* Cmcm ZrSi(001) on Pnma Ca2Si(001): r2SCAN+rVV10 (remark: this method failed a lab check: work of separation) work per unit area to separate the interface into two free surfaces 1.44 J/m^2
* I4/m Hf5Te4(110) on Pm-3m ScAl3(100): r2SCAN+rVV10 work per unit area to separate the interface into two free surfaces 1.42 J/m^2, shortest interatomic distance across the interface 2.77 angstrom, Φ(Hf<sub>5</sub>Te<sub>4</sub>) − Φ(ScAl<sub>3</sub>) -0.95 eV
* hafnium disulfide (0001) grown on hexagonal boron nitride (0001): r2SCAN+rVV10 work per unit area to separate the interface into two free surfaces 0.30 J/m^2, shortest interatomic distance across the interface 3.34 angstrom, interface dipole 0.24 eV
* thorium monotelluride (100) grown on tantalum oxynitride (111): r2SCAN+rVV10 (remark: this method failed a lab check: work of separation) work per unit area to separate the interface into two free surfaces 3.25 J/m^2